Formula & Space group & Case & Theory & Remark & Result \\
\hline
Co$_3$Au$_5$ & P4mm & - & EAM (force field) & - & Voigt–Reuss–Hill shear modulus 38.63 GPa; Young's modulus E in the Hill approximation 108.0 GPa; elastic constant C$_{11}$ 235.3 GPa; elastic constant C$_{12}$ 137.4 GPa; elastic constant C$_{13}$ 164.9 GPa; elastic constant C$_{33}$ 182.6 GPa \\
Ga$_2$NP & P3m1 & under biaxial strain of -3.6% in the (0001) plane & PBEsol & - & strain along the (0001) plane normal 1.804 % \\
RuPt & P4/mmm & -1.6% biaxial strain in the (001) plane & PBEsol & doubtful & E$_{strain}$ 11.26 meV/atom \\
ordered PbZnS$_{1.5}$Se$_{0.5}$ & P3m1 & - & r2SCAN & - & cell volume per atom 27.0 A^3/atom \\